GdTiO3 [Pnma], (100) surface, 11.2 Å film; DFT (r2SCAN) (remark: doubtful: it includes the strain energy of another functional's geometry); surface energy per unit area 1.3 J m⁻²
germanium dioxide (GeO2) [Cc], (010) face, 13.4 Å film; DFT-PBEsol (remark: doubtful: the cells may differ in a second way, such as a distortion that only some of them made, so their differences needn't come from the stated change); surface energy per unit area 0.9 J m⁻²
intermetallic AuCu [I41/amd], (110) face, 12.0 Å film; EAM (force field); surface energy per unit area 1.6 J m⁻²
calcium lanthanum zirconium oxide (CaLa2ZrO6) [R-3], (10-10) face, 6.9 Å film; hybrid DFT (HSE06); surface energy per unit area 1.0 J m⁻²
intermetallic AgZn4 [I4/m], (110) face, 4.3 Å film; r²SCAN+D3(BJ)-ATM; surface energy per unit area 1.2 J m⁻²
ErH3O3 [P63/m], (0001) face, 7.0 Å film; DFT (r2SCAN) (remark: not the ground state; doubtful: the reference from which the result counts may be unsound); surface energy per unit area 0.3 J m⁻²
Ag2CdSiS3Te [Cm], (010) surface, 7.9 Å film; PET-OMat-S (machine-learned potential); surface energy per unit area 0.2 J m⁻²
intermetallic BaAu3Bi3 [P63/m], (0001) face, 4.8 Å film; PET-MAD-S 1.6 (machine-learned potential); surface energy per unit area 0.5 J m⁻²
hafnium ruthenium germanide (HfRu2Ge) [Fm-3m], (110) face, 8.8 Å film; hybrid DFT (HSE06) (remark: doubtful: it includes the strain energy of another functional's geometry); surface energy per unit area 2.4 J m⁻²
RbNaCdO2 [C2/c], (001) surface, 9.6 Å film; DFT (r2SCAN); surface energy per unit area 0.5 J m⁻²
intermetallic V7Cr [I4/mmm], (100) face, 8.3 Å film; DFT-PBEsol; surface energy per unit area 2.8 J m⁻²
intermetallic Pd4Au3 [Immm], (010) face, 3.9 Å film; hybrid DFT (HSE06) (remark: doubtful: it includes the strain energy of another functional's geometry); surface energy per unit area 1.3 J m⁻²